First-principles data

According to DFT (LDA), Cs3Au2I [Immm] (remark: doubtful: it includes the strain energy of another functional's geometry) has a formation energy per atom of -0.62 eV atom⁻¹.
At the PET-OMat-S (machine-learned potential) level, Mn4S3Te [Cm] (remark: not the ground state) shows a formation energy per atom of -0.38 eV atom⁻¹.
Experiment gives WOCl4 (I4) a formation enthalpy of -671.1 kJ/mol (298.15 K). At the rVV10 level, tungsten oxytetrachloride [P-1] shows a formation energy per atom of -1.37 eV atom⁻¹.
According to PBEsol+D3, KRbMg2As2 [P4mm] has a formation energy per atom of -0.77 eV atom⁻¹.
According to DFT (LDA), ZrTa2TiSi2 [Cm] (remark: doubtful: it includes the strain energy of another functional's geometry) has a formation energy per atom of -0.65 eV atom⁻¹.
According to rev-vdW-DF2, MgSn3 [I4/mmm] has a formation energy per atom of -0.06 eV atom⁻¹.
At the PET-OMat-S (machine-learned potential) level, Y2Sc2Sn2N [I4/mmm] shows a formation energy per atom of -1.14 eV atom⁻¹.
According to optB88-vdW, Hg4Cu [I4/mmm] (remark: doubtful: it relaxed to a cell whose proportions differ from the given one's by over 8%) has a formation energy per atom of 0.02 eV atom⁻¹.
According to DFT (r2SCAN), AlIn2GaO4F4 [Cm] has a formation energy per atom of -2.46 eV atom⁻¹.
According to DFT (r2SCAN), Ti2PdAu [Fm-3m] has a formation energy per atom of -0.38 eV atom⁻¹.
At the DFT (PBEsol) level, Sc6Ir3RuTl2 [I4mm] shows a formation energy per atom of -0.74 eV atom⁻¹.
According to OFR2, Y3HfO [Pm-3m] has a formation energy per atom of -1.08 eV atom⁻¹.
At the OFR2 level, YRh2PtB [P4/mmm] shows a formation energy per atom of -0.84 eV atom⁻¹.
At the DFT (LDA) level, ZrTiS4Br4 [C2] shows a formation energy per atom of -1.36 eV atom⁻¹.
At the LAK level, IrRhZnAl [F-43m] (remark: doubtful: it includes the strain energy of another functional's geometry) shows a formation energy per atom of -0.77 eV atom⁻¹.
According to DFT (LDA), Y2Sc2InN5 [Immm] (remark: doubtful: it includes the strain energy of another functional's geometry) has a formation energy per atom of -1.77 eV atom⁻¹.